Calculated properties

the reaction Ir(MeCp)(chd)* → Ir(chd)* + (MeCp)* on Ir(211) precovered with 7.7 NH per nm², 1.82 nm² cell, chd: 1,3-cyclohexadiene / optB88-vdW//rev-vdW-DF2 (remark: the same calculation in rev-vdW-DF2 missed its lab check on clean surfaces' barriers; an adsorbate's ring lies on the surface, and has nearly left its metal; the barrier may be far too high, as the path may not begin at the reactant's lowest pose) / barrier height from the adsorbed reactant to the transition state 0.79 eV
baddeleyite-type hafnium oxide, N_O–Mg_Hf center, charge 0, spin 1/2, on the O site with 3 Hf at a mean 2.08 Å, about C1 symmetry, nucleus: Hf with 6 O at 2.04 to 2.27 Å and 1 N at 2.24 Å, 2.24 Å from the atom with the most spin / hybrid DFT (HSE06) (remark: the isotropic part lacks core polarization) / ¹⁷⁷Hf A-tensor eigenvalue of smallest magnitude -21.8 MHz / intermediate-magnitude principal value of the ¹⁷⁷Hf hyperfine tensor -22.3 MHz / principal component of A(¹⁷⁷Hf) with the largest absolute value -24.6 MHz
hexagonal lanthanum oxide (P-3m1), F_O, on the O site with 6 La neighbours at a mean 2.73 Å, net spin 1 μB at charge 0 and 0 μB at charge -1, in a metastable form at charge -1 / DFT (r2SCAN) (remark: one charge would lose its carrier to a band; the host also self-traps holes; such energies were too low in their lab check) / Eem^vert (h⁺ capture, initial q = -1) 3.73 eV
amorphous InGaZnO4 with a surface OH density of 6.9 nm⁻², band of the Al-O stretch of O bonded to Al, Ga and Zn (mixed with the skeletal bend at Ga bonded to five O; one mode per cell) at the reacting site before the step O-AlMe(OiPr)* + H2O → O-Al(OH)(OiPr)* + CH4 (earlier: AlMe2(OiPr) monomer binds at O-H and loses Me as CH4), 1.2 nm² cell / rev-vdW-DF2 (remark: not checked against measurements; one small patch, and a learned potential made the glass) / out-of-plane IR intensity per cell 61 km/mol
a free-standing (100) film of 6 cation layers cut from body-centred tetragonal (P42/mnm) ZnO, indexed on a 5.5 × 5.5 × 3.3 Å cell, 2×1 cell, with 4 H2O taken up on each face per 36 Å² cell / PBEsol on r²SCAN+rVV10 geometries (remark: not checked against measurements; some molecules are loosely bound and turn easily; sensitive to the arrangement of H) / vacuum-level difference ΔE_vac between the two sides (absolute value) 0.00 eV
AlSb (aluminum antimonide), Cl_Sb, neutral, Cl relaxed off the site, like an interstitial beside a vacancy, 1e20 defects/cm³ / r²SCAN + T-matrix and Boltzmann transport (remark: this method missed its lab check) / lattice contribution to the thermal conductivity at 200 K 21.4 W/m-K / lattice contribution to the thermal conductivity at 400 K 13.9 W/m-K / lattice contribution to the thermal conductivity at 600 K 10.6 W/m-K
Hf–O bond cleavage in Hf(OH)3-OHf(OH)3 (a cluster model of HfO2) by H3PO4 in aqueous solution, 1 further explicit water, etchant at 1 mol/L, a path on which the metal first binds the new group / ωB97M-V/C-PCM//B3LYP-D4 (remark: this method missed its lab check; the metal has fewer neighbors than in many solids, so may react far more easily than its film; the metal may hold too few waters; ωB97M-V's barriers on metals are below measured ones; forms with a further bridge, which can be much lower, were left out) / Gibbs energy of activation at 25 °C taken as the largest increase from the reactants or any preceding minimum on or off the reaction path 86.5 kJ mol⁻¹ / per-bond log10 TST rate (rate in s⁻¹) for 1 M etchant at T = 25 °C -2.4
*CH3CC → *CH2CC + *H on Mo5Si3(110) (Si-terminated) / optB88-vdW//rev-vdW-DF2 (remark: not checked against measurements) / surface reaction energy ΔE, each adsorbate in its own cell 0.37 eV
AlSb (F-43m) at a substitutional Ge doping level of 5.4×10²⁰ cm⁻³ (Sb-site dopant fraction x = 3.12%), periodic array of neutral dopants, at the undoped r2SCAN+rVV10 lattice, no spin-orbit coupling / TASK on r²SCAN geometries (remark: not checked against measurements) / Fermi-surface band velocity as a fraction of the undoped band's, corrected for folding by the dopant superlattice 0.99 / unfolded spectral weight at the Fermi level 97 % / Ge-projected weight of the band at EF 4.5 % / fraction of the band on the replaced host atom prior to doping, at the Fermi surface 2.7 %
Ru diffusion along the Cu(111)/N-terminated WC-type TaN(0001) coincidence interface, matched at 4:3 surface cells, rotated by 30°, TaN strained by -0.6% and -0.6% / DFT (r2SCAN) (remark: this method missed its lab check; an idealized interface) / activation energy for diffusion along [-101] (including any defect formation energy) 1.72 eV / activation energy for diffusion along [1-21] (including any defect formation energy) 1.72 eV / activation energy in the easiest direction minus the bulk value -0.67 eV / effective boundary activation energy with segregation, Qgb + E_seg, minus the bulk activation energy (lowest-Q direction) -0.92 eV
adsorbate-free α-Al2O3(1-102), ordered monolayer of the phosphonic acid C18H39O3P (R-PO(OH)2 → RPO3H* + H*, R = octadecyl, H* on a surface anion), 4.11 molecules per nm², 1 per cell / rev-vdW-DF2 (remark: this kind of calculation missed its lab check; such changes were mostly too negative) / Φ_coated − Φ_uncoated (step in E_vac at zero band bending) -1.15 eV
uncovered (0001) face of ruthenium, band of the rock of CH3 bonded to C (mixed with the C-C stretch of CH3 bonded to C; the lower in wavenumber of 2 such; one mode per cell) at the reacting site after the step EtSH → SEt* + H* (EtSH dissociates at a bond to H), 1.0 nm² cell / r²SCAN+rVV10 (remark: the product may have lower forms) / assigned motion's contribution to the vibrational band 47 %
adsorbed SiH4 on Me-amd-precovered (2.5 nm⁻²) Rh(111), 1.57 nm² cell, Me-amd: N,N'-dimethylacetamidinate / rev-vdW-DF2 (remark: this method missed its lab check on clean surfaces; it may split as it lands) / adsorption energy ΔE_ads (exothermic negative) -0.16 eV
anatase TiO2 with 1 In for Ti and 1 P for Ti in 16 formula units, lowest arrangement found, stress-free, space group Pm, the ideal anatase cell's axes a ≤ b / DFT (LDA) (remark: the same calculation in PBEsol on the r2SCAN+rVV10 structure missed its lab check) / a-axis high-frequency permittivity ε∞ 6.57 / clamped-ion permittivity along the b axis 6.15 / optical dielectric constant along the c axis 5.69
amorphous Ga-Zn-O with Ga:Zn = 2:1, O atom (bonded to 2 Ga and 1 Zn; to 3 Ga and 1 Zn without the defect; 2.90 Å from the defect) at an O vacancy (charge +2; the missing O was bonded to 3 Ga; nearest metals Ga at 2.7 Å, Ga at 2.7 Å, Ga at 3.3 Å, Zn at 3.3 Å and Ga at 3.3 Å) / DFT (r2SCAN) (remark: such values missed their lab check; a learned potential made the glass) / nuclear quadrupole coupling constant C_Q of ¹⁷O -4.23 MHz / asymmetry parameter η of the electric field gradient tensor 0.60
zinc-blende GaP (F-43m), Mg on Ga's site next to O on P's site, charge -1, spin 1/2, about Cs symmetry, nucleus: P with 4 Ga at 2.35 to 2.37 Å, 2.36 Å from the atom with the most spin, mean of 2 alike / DD-PBE0 on HSE06 geometries (remark: the isotropic part lacks core polarization) / ³¹P Fermi contact hyperfine constant 111 MHz / axial hyperfine parameter b of phosphorus-31 (with A∥ = a + 2b) 16.7 MHz
bare Ta(110), surface Ta atom (bonded to 10 Ta, and to Cl and Si of the adsorbate; 0.1 Å above the adsorbate-free surface's top heavy atom) beside reacted Si2Cl6 (split into ClSi (on Ta), 5 × Cl (on Ta) and Si (on Ta)), coverage 0.81 per nm² / RPBE ΔSCF on r²SCAN+rVV10 geometries (remark: its lab check passed, but had no case like this; other products may be lower) / Ta 4f7/2 core-level binding energy relative to EF (calibrated against one experimental peak) 22.13 eV / Ta 4f7/2 core-level shift with respect to the substrate line 0.56 eV
intermediate, Si-C cleavage in Si(OH)3-CH3 by HF2⁻ (aq), low-k OSG cluster model, 4 further explicit waters, etchant at 1 mol/L, associative path; at this point: adduct / B3LYP-D4/C-PCM / r(Si–C_leaving) 1.875 Å / new Si–F bond length 1.773 Å / angle between the newly bound group and the leaving group at the reaction center 92 deg
GaP (F-43m) with Cd on 6.25% of the Ga sites (1.5×10²¹ cm⁻³), periodic array of neutral dopants, at the undoped r2SCAN lattice, no spin-orbit coupling / TASK on r²SCAN geometries (remark: the same calculation in HSE06 missed its lab check) / m*_opt (holes) 0.488 m_e / unscreened free-carrier plasma energy 2.09 eV
SiHI2 on CH3O-covered, Si-terminated NbSi2(10-12) (CH3O coverage 7.8 nm⁻²), 1.53 nm² cell / rev-vdW-DF2 (remark: the surface itself rearranges; includes a transfer of charge that depends on the cell, and is probably overstated) / net QTAIM charge on the adsorbate -0.68 e / work function change upon adsorption, ΔΦ 2.15 eV / highest-frequency harmonic mode of the adsorbate 1978 cm^-1
fluorinated rutile SnO2(110) (9.3 F/nm²), reaction Sn* + 4 F* + PMe3(g) → Sn vacancy + SnF4(PMe3)(g) at a top Sn atom (originally bonded to 5 O and 1 F), 1.29 nm² cell / r²SCAN+rVV10 (remark: not checked against measurements; sensitive to the slab's thickness) / overall reaction energy, normalized per atom removed 4.36 eV
a-HfO2/1L-WSe2 heterostructure, Hf atom (bonded to 6 O at 2.01 to 2.18 Å; 2.2 Å from the defect's centre; 6.0 Å into the amorphous HfO2 from the interface) at an O vacancy (charge +2; 6.4 Å into the amorphous HfO2 from the interface) in a stack / HSE06 on HSE06+D3(BJ) geometries (remark: one small model of the interface; includes a wider rearrangement of the stack; an unsure alignment; atoms move off their sites; the defect has rebonded away from its first site) / ground-state IAO charge of Hf 1.55 e
AlN (aluminum nitride), Zn_Al–Ti_Al center, charge -1, spin 1/2, about Cs symmetry, nucleus: Ti with 4 N at 1.90 to 2.10 Å, part of the defect and with the most spin / DD-PBE0 on HSE06 geometries (remark: transition-metal guests' couplings missed their lab check; the orbital term is left out, and may be large) / ⁴⁷Ti anisotropic hyperfine coupling b (A∥ = a + 2b) 15.9 MHz
shorted MIM capacitor with a wurtzite Al0.67Sc0.33N(0001) dielectric and Al(111) electrodes, 8 cation planes thick, ordered alloy with zigzag chains of the rarer cation, fcc Al strained to fit the film, abrupt single-domain model, polarized from bottom to top, with one N vacancy in the layer of cation plane 4 from the bottom, one per 55 Å², neutral cell, planes counted from the interface that the polarization points away from / r²SCAN+rVV10 (remark: not checked against measurements; an electrode reconstructed) / g(EF) for cation layer 7 0.0086 per eV per cation / g(EF) for cation layer 8 0.058 per eV per cation
ferroelectric lithium tantalate, Sc_Li / DD-RSH-CAM / ZPL position for hole capture by a center of charge +1 5.94 eV / reorganization energy for hole capture by the q = +1 defect 0.93 eV / avg. phonon energy (h⁺ capture at q = +1) 88 meV / lower-bound estimate of the Huang–Rhys parameter S for hole trapping in charge state +1 10.6 / classical energy barrier for hole capture by multiphonon emission at charge +1 6.77 eV / photoluminescence peak energy for radiative recombination of a valence-band hole with the defect in charge state +1 5.01 eV
aqueous-phase attack of the OH⁻ ion that cleaves the Si–N bond of Si(OH)3-NH2 (a cluster representing silicon nitride), 6 further explicit waters, etchant at 1 mol/L, associative path / r²SCAN-D4/SMD//B3LYP-D4 (remark: this method missed its lab check; the change with temperature is unreliable; ωB97M-V's Si-N barriers are far below those from measured etch rates) / per-bond log10 TST rate (rate in s⁻¹) for 1 M etchant at T = 80 °C 6.0
Si4O5N2 on Si(001), Si dangling bond (backed by three Si, a centre of the Pb family) near the interface, 0.9 Å into the Si from interface 1, total charge 0, reaction: Si• + HF → Si-F + H / r²SCAN+rVV10 (remark: one path at one site in one model; not checked against measurements) / energy of the separated products relative to the separated reactants 0.64 eV
Al(N(CH3)2)(Me-amd) adsorbed on Al-terminated Ni2Al3(10-11), Me-amd: N,N'-dimethylacetamidinate / rev-vdW-DF2 (remark: this method missed its lab check) / E_f (vs. Al(s), CH4(g), NH3(g), H2(g)) 2.83 eV
rhombohedral barium titanate (R3m), Fe_i / r²SCAN with HSE06 band edges (remark: a lower state may be missing; such peaks were too low in GaN) / photoluminescence peak energy for radiative recombination of a valence-band hole with the defect in charge state +2 1.67 eV
reaction Ni(dmap)2* → Ni(CH3N(CH3)CH2C(CH3)O)(dmap)* + H* on Al-terminated NiAl(100), dmap: 1-dimethylamino-2-propoxide / harmonic transition-state theory on rev-vdW-DF2 (remark: this method missed its lab check on barriers; close to its periodic image, so may depend on the cell's size; the barrier may be too low, as DFT didn't follow the whole path) / log10 of the site-normalized backward rate constant in s⁻¹ at unit coverages, 300 °C 3.8
clean InP(110), reaction Ga(C2H5)3(g) → Ga(C2H5)2* + C2H5* (dissociative adsorption; Ga(C2H5)2 goes to the P atom and C2H5 to the In atom) at two top atoms that face each other across a trough (bare In and bare P), 1.47 nm² cell / ωB97M-V//r²SCAN+rVV10 (remark: not checked against measurements) / E_ads of the unreacted molecule (negative = bound) -1.52 eV / E_rxn (product vs. separated reactants) -1.48 eV
amorphous SiO2 with 1.4 free OH per nm², reaction Si(OiPr)4* + 4 H* (on O) → Si vacancy holding 4 H + Si(OiPr)4(g) at a top Si atom (originally bonded to 4 O), 1.45 nm² cell / ωB97M-V//r²SCAN+rVV10 (remark: not checked against measurements; a state may be metastable; another Si also takes a fifth neighbour, which the equation doesn't show; one patch of a glass that a learned potential made; the site is in a strained three-membered ring; the surface is metastable, as it has a lower form) / desorption energy of the volatile etch product 1.34 eV